Simulation summary

AlN, aluminum–nitrogen divacancy (Va<sub>Al</sub>–Va<sub>N</sub>), q = -2 by r2SCAN meta-GGA (remark: such values missed their lab check) -> N 1s ΔBE (initial state, defective minus perfect crystal, 2-atom average at 2.6 Å from the defect center) -2.48 eV, initial-state chemical shift of the nitrogen 1s binding energy for one atom 2.7 Å from the centre of the defect, referenced to the perfect lattice -2.26 eV, initial-state chemical shift of the nitrogen 1s binding energy for one atom 2.9 Å from the centre of the defect, referenced to the perfect lattice -0.80 eV, N 1s ΔBE (initial state, defective minus perfect crystal, 2-atom average at 3.2 Å from the defect center) -0.62 eV, N 1s ΔBE (initial state, defective minus perfect crystal, 2-atom average at 3.6 Å from the defect center) -0.53 eV
hydroxylated α-Al<sub>2</sub>O<sub>3</sub>(0001) surface (15.3 bridging OH nm⁻²), reaction O-H* + SiH2Cl2 → O-SiH2Cl* + HCl (first ligand exchange), 1.37 nm² surface cell by rev-vdW-DF2//r²SCAN+rVV10 (remark: r2SCAN+rVV10 missed its lab check on barriers) -> barrier height referenced to the adsorbed state 0.31 eV, E<sub>TS</sub> − E(separated reactants) -0.20 eV, reverse barrier (from the adsorbed state) 0.29 eV, energetic span δE, max(E<sub>j</sub> − E<sub>i</sub>) with state j after state i, desorption included 0.62 eV
gaseous CoCp(CO), name: carbonyl(cyclopentadienyl)cobalt by CCSD(T)//ωB97X-D3(BJ) (remark: not checked against measurements) -> vertical electron affinity (VEA) 0.51 eV, adiabatic EA 1.08 eV, vertical electron detachment energy of the anion 1.58 eV
molecular O<sub>2</sub> trapped interstitially in an amorphous In/Ga/Zn oxide, In:Ga:Zn = 3:1:2 by r2SCAN meta-GGA (remark: a learned potential made the glass; not checked against measurements, and a related check on crystals missed) -> SD of ε(0/-2) over sites next to voids 0.33 eV, SD of ε(0/-1) over sites next to voids 0.43 eV, SD of ε(-1/-2) over sites next to voids 0.41 eV
a-In–Ga–Zn–O with cation ratio In:Ga:Zn = 1:2:1, O atom (bonded to 1 In and 2 Ga; 3.81 Å from the defect) at interstitial H (charge +1; as a hydroxyl; nearest metals Zn at 2.4 Å, Ga at 2.4 Å, In at 2.4 Å, Ga at 2.8 Å and In at 2.8 Å) by LAK on r²SCAN geometries (remark: such values missed their lab check; a learned potential made the glass) -> ¹⁷O C_Q 4.94 MHz
free-standing brookite TiO<sub>2</sub> nanosheet with (100) faces and 6 cation layers, reference cell for hkl: 9.2 × 5.4 × 5.1 Å, adsorbate loading per face: 1 H<sub>2</sub>O per 28 Å² by r²SCAN+rVV10 (remark: not checked against measurements) -> σ<sub>surf</sub> along the 5.12 Å cell vector (tension-positive convention) -3.21 N/m, tension-positive surface stress at right angles to the cell's 5.12 Å side -0.51 N/m, abs. shear surface stress (along the 5.12 Å cell axis) 0.35 N/m
amorphous HfSiO<sub>4</sub> network, reaction Hf-O + NH3 → Hf-NH2 + H-O of one molecule with one Hf-O bond, at one representative 2.07 Å Hf–O bond, attacked Hf coordinated by 6 O, leaving O by 1 Si and 2 Hf at 100° and 141° to that bond by r²SCAN on r²SCAN+rVV10 geometries (remark: barely checked against measurements; a learned potential made the glass; probably about 0.2 eV too low, to judge by coupled cluster on molecules; the search is unsure in glasses with a metal; the attacked bond doesn't fully break) -> TS energy (relative to the isolated molecule and bare glass) 1.66 eV, activation barrier ΔE‡ referenced to the molecule's most stable precursor state at the bond 1.76 eV
amorphous SiN:H network in which H makes up 20% of the atoms (Si<sub>44</sub>N<sub>62</sub>H<sub>26</sub> cell), reaction Si-N + H2O → Si-OH + H-N of one molecule with one Si-N bond, one 1.74 Å bond, chosen for its low-lying saddle point, between the attacked Si (bonded to 4 N) and the leaving N (bonded to 1 H and 2 Si, at 115° and 124° to the bond) by r²SCAN on r²SCAN+rVV10 geometries (remark: not checked against measurements; the glass is a bond-switching model) -> energy of the molecular precursor state relative to the gas-phase molecule plus the empty glass 0.26 eV
Sn single atom on defective free-standing 1H-WSe<sub>2</sub> monolayer with one missing W atom, deposited from above, final relaxed position, 80 atoms in the periodic sheet by r²SCAN+rVV10 -> E<sub>HOMO</sub> vs. vacuum level on the side with the atom -4.86 eV, LUMO energy relative to the vacuum level on the atom's side -4.44 eV
L12 Pt<sub>3</sub>In (space group Pm-3m), r2SCAN-relaxed structure by PBEsol + Boltzmann transport with a constant mean free path (remark: not checked against measurements) -> [ρ(B) − ρ(0)]/ρ(0) (orbital, B ⊥ J, mean of three axes, Bλ = 100 T nm) 0.66 %, [ρ(B) − ρ(0)]/ρ(0) (orbital, B ⊥ J, mean of three axes, Bλ = 1000 T nm) 31 %, three-axis-averaged longitudinal orbital magnetoresistance at Bλ = 100 T·nm 0.43 %, three-axis-averaged longitudinal orbital magnetoresistance at Bλ = 1000 T·nm 21 %
the aqueous cleavage of the Si-O bond of Si(OH)3-OSi(OH)3 (a cluster model of SiO2) by water (helped by H2PO4⁻), 3 further explicit waters, etchant at 1 mol/L, associative path by PBE0-D3(BJ)/SMD//B3LYP-D4 (remark: this method missed its lab check) -> relative Gibbs energy of the pre-reactive complex (25 °C, separated reactants as zero) -25.3 kJ mol⁻¹, Gibbs energy of activation for TS1 measured from the separated reactants (Si-O formation and H transfer, 25 °C) 46.6 kJ mol⁻¹, Gibbs free energy change for forming the intermediate adduct from the separated reactants at 25 °C 40.1 kJ mol⁻¹, Gibbs free energy ΔG at 25 °C of the second transition state, in which the Si–O bond breaks and H is transferred, referenced to infinitely separated reactants 46.0 kJ mol⁻¹, relative free energy of the product complex (PC) at 25 °C, with the sum of the isolated reactants set to zero -8.2 kJ mol⁻¹
the reaction Si2* → 2 Si* on Si-terminated tetragonal MoSi2(112) by rev-vdW-DF2 (remark: not checked against measurements; the surface itself rearranges) -> surface reaction energy ΔE, each adsorbate in its own cell 0.05 eV
the gas-phase ion-pair formation e⁻ + Ga(Me-amd) → Ga⁺ + Me-amd⁻ + e⁻, Me-amd: N,N'-dimethylacetamidinato by ωB97M-V//ωB97X-D3(BJ) (remark: not checked against measurements) -> minimum energy thermochemically required for the reaction at 0 K 7.84 eV
clean (0001) surface of ruthenium, reaction Hf(NMe2)4 → C8H23HfN4* + H* (by C-H scission; Hf(NMe2)4 = tetrakis(dimethylamido)hafnium) at a full inhibitor layer of butanal (bound by butanal → C4H7O* + ½ H2; 3.8 per nm²), less one molecule per cell,, 1.57 nm² supercell, gas pressure 10 Pa by transition-state theory on r²SCAN+rVV10 (remark: not checked against measurements; with estimated vibrations) -> Arrhenius activation energy of the reaction from the adsorbed state at 250 °C 0.77 eV, log10 of the pre-exponential factor for the reaction from the adsorbed state in s⁻¹ at 250 °C 13.1, log10 of the first-order rate constant for reaction of the adsorbed species, in s⁻¹, at 250 °C 5.7, log k<sub>b</sub> (base 10, backward reaction, s⁻¹) at 250 °C 6.8, log10 of the fraction of impinging molecules that react at 250 °C -5.9
t-ZrO<sub>2</sub>:Ca (P42/nmc) with 3.12% Ca on the cation sublattice and 1.56% charge-compensating V_O on the O sublattice, lattice-matched to the polar phase's (001) plane under -1% biaxial strain, own minimum-energy orientation, cation disorder from a single Zr<sub>31</sub>CaO<sub>63</sub> SQS by DFT (PBEsol) (remark: not checked against measurements) -> ε<sub>∞</sub> (mean) 5.50
InGaZnO4 (space group P2/m), interstitial F, Ga and Zn ordered in rows, charge +2, spin 3/2, about Cs symmetry, nucleus: Ga with 5 O at 1.89 to 2.10 Å, 1.9 Å from the atom with the most spin by HSE06 hybrid DFT -> C<sub>Q</sub>(⁶⁹Ga) 10.9 MHz, η<sub>Q</sub> 0.07, ∫(ρ↑ − ρ↓) dV over the atom's Voronoi cell -0.013 electrons, atomic s spin population ρ<sub>s</sub> (PAW sphere) -0.006 electrons, spin-up minus spin-down p occupation in the atom's PAW sphere -0.010 electrons
Be + Te system (two neutral atoms in free space), lowest state found, head-on (180° c.m. scattering), c.m. energies by scalar-relativistic CCSD(T) (remark: not checked against measurements) -> classical turning point at 1000 eV 0.3747 Å, classical turning point at 3000 eV 0.2334 Å
exit-channel complex of the gas-phase HfF<sub>4</sub> + SiH<sub>4</sub> → Hf(SiH<sub>3</sub>)F<sub>3</sub> + HF silylation, 2S+1 = 1 by PBE0-D3(BJ)//ωB97X-D3(BJ) (remark: not checked against measurements) -> enthalpy change from the free reactants at 298 K 168.0 kJ mol⁻¹
slab model of the tetragonal Hf<sub>0.5</sub>Zr<sub>0.5</sub>O<sub>2</sub> (001) surface (P42/nmc, free-standing, 6 cation layers), Miller indices referred to a 3.6 × 3.6 × 5.2 Å cell, alternating Hf and Zr planes, 2 O replaced by NH per 26 Å² cell on each surface by r²SCAN on r²SCAN+rVV10 geometries (remark: not checked against measurements) -> energy of the parent bulk crystal relative to the bulk monoclinic (P21/c) phase 113.7 meV per cation
Al<sub>3</sub>V (space group I4/mmm), vacant aluminum site, Al site, Wyckoff position 4d, Al3Ti-type (D0_22) by r²SCAN + defect scattering theory (remark: not checked against measurements; only the initial slope, as a whole at.% may add far less; may not be converged with the cell's size; its electronic state is unsure) -> Tr(Δρ<sub>0</sub>)/(3c) (c → 0) 250 μΩ cm per at.%, specific residual resistivity along the a axis (dilute limit) 226 μΩ cm per at.%, Δρ<sub>0</sub>,c per at.% in the dilute limit 298 μΩ cm per at.%
gas-phase dissociation Ni(acac) → Ni + acac, acac: acetylacetonato by B2GP-PLYP-D3(BJ)//ωB97X-D3(BJ) (remark: not checked against measurements) -> bond dissociation energy at 0 K 4.17 eV
amorphous HfO<sub>2</sub> with 6.7 OH/nm², reaction MoOF4 → MoOF3* + F*, 1.19 nm² supercell, gas pressure 10 Pa by transition-state theory on r²SCAN+rVV10 (remark: this method missed its lab check on sticking probabilities; a higher saddle may lie on the way; includes a rearrangement of the surface; one patch of a glass that a learned potential made; other bonds change too; the adsorbed molecule has a nearly broken bond) -> Arrhenius activation energy of the reaction from the adsorbed state at 250 °C 0.93 eV, log10 of the pre-exponential factor for the reaction from the adsorbed state in s⁻¹ at 250 °C 13.8, log10 of the first-order rate constant for reaction of the adsorbed species, in s⁻¹, at 250 °C 4.9, log10 of the gross forward rate per site in s⁻¹ at 250 °C, not corrected for the reverse reaction 4.1
one additional F atom incorporated in an amorphous Mo<sub>2</sub>C matrix, mean across simulation boxes, uncorrected for zero-point motion by r2SCAN meta-GGA (remark: not checked against measurements; a most stable site has a host atom moved to another place, and a lower one may have been missed; an unconverged hop may be higher; a site's energy may be too low, if the glass itself settled; for H in metallic glasses such barriers are mostly above the measured ones; a learned potential made the glass) -> activation energy for diffusion 2.15 eV
oxygen vacancy near the a-HfO<sub>2</sub>/a-In<sub>2</sub>O<sub>3</sub> interface, 0.6 Å into the amorphous In2O3 from interface 1, total charge 0, reaction: the O vacancy + H2 → 2 H on its cations by r²SCAN+rVV10 (remark: one path at one site in one model; not checked against measurements) -> forward energy barrier 1.12 eV, reverse activation energy 1.01 eV, reaction energy 0.12 eV